Computed values

Within r²SCAN, HfRh5 [Cmmm] (-1% biaxial strain in the (001) plane) is found to have a volume per atom of 14.5 A^3/atom.
monoclinic MgLaIrGe<sub>2</sub> (magnesium lanthanum iridium germanide) [C2] was studied in optPBE-vdW, where its density of states within about 0.4 eV of the Fermi energy equals 0.451 states/eV per atom.